We ran HISS on C_O-H complex near the a-SiO2/a-InGaZnO4 interface (1.7 Å from interface 1 on the amorphous InGaZnO4 side) (remark: one site in one model; a metastable level in HSE06; includes a wider rearrangement of the stack; the same calculation in HSE06 missed its lab check) and found that its thermodynamic transition level ε(+2/+1) relative to the valence band maximum of amorphous InGaZnO4 is 2.70 eV.
We ran r2SCAN on V_O with added Se near the a-Al2O3/a-InGaZnO4 interface (0.2 Å from interface 1 on the amorphous InGaZnO4 side) (remark: one site in one model; a metastable level in HSE06; the glass itself may hold the carrier; includes a wider rearrangement of the stack; the same calculation in HSE06 missed its lab check) and found that its thermodynamic transition level ε(+1/0) relative to the valence band maximum of amorphous InGaZnO4 is 1.08 eV.